Compound	Space group	Case	Functional	Remark	Harmonic wavenumber [1/cm]	Harmonic vibrational frequency with ¹⁸O substituted for ¹⁶O at an O site 1.74 Å from the defect Al atom [1/cm]
alpha-quartz SiO2	P3221	Al on Si's site next to Sn on Si's site, charge 0, C1 symmetry, local vibrational mode: the only one, mostly of atoms other than the defect's Al, in a phonon gap	r²SCAN	its lab check passed, but had no case like this	1012	974